Task: estimate the r²SCAN with HSE06 band edges result for $\mathrm{Y_{Sr}}$ in Sr$_3$O(CO$_4$) [I4/mcm, tetragonal] (site 8h at 0.18 0.68 0).
Answer: no-phonon line energy for hole trapping by the defect in charge state 0 5.38 eV, relaxation energy E$_{rel}$ (hole capture, initial charge 0) 1.05 eV, average phonon energy ⟨ħω⟩ for hole trapping at a defect of charge 0 62 meV, lower bound on the HR factor for hole capture at charge 0 16.9, classical barrier for nonradiative hole capture in charge state 0 4.48 eV and photoluminescence peak energy for radiative recombination of a valence-band hole with the defect in charge state 0 4.33 eV

Q: What does r²SCAN+rVV10 with HSE06 band edges give for $\mathrm{Sn_{Zr}}$ in ZrSnS$_3$ [Pnma, orthorhombic]?
A: The no-phonon line energy for hole trapping by the defect in charge state -1 is 1.24 eV, the relaxation energy E$_{rel}$ (hole capture, initial charge -1) is 0.36 eV, the average phonon energy ⟨ħω⟩ for hole trapping at a defect of charge -1 is 28 meV, the lower bound on the HR factor for hole capture at charge -1 is 13.0, the classical barrier for nonradiative hole capture in charge state -1 is 0.52 eV and the photoluminescence peak energy for radiative recombination of a valence-band hole with the defect in charge state -1 is 0.87 eV.

Q: What does r²SCAN+rVV10 with HSE06 band edges give for Mg on In's site in SrIn2Se4 [Fddd] (site 32h at 0.09 0.0 0.95) (remark: further charges may be stable)?
A: The number of unpaired electrons (q = 0) is 1 and the number of unpaired electrons (q = -1) is 0.00.

Task: estimate the r²SCAN with HSE06 band edges result for $\mathrm{V_{O}}$ in Sm$_2$Ti$_2$O$_5$S$_2$ [I4/mmm, tetragonal] (site 8g at 0 0.5 0.1) (remark: further charges may be stable; 4f levels left out).
Answer: (2+/0) CTL above the VBM 1.58 eV and (2+/0) CTL below the CBM 0.39 eV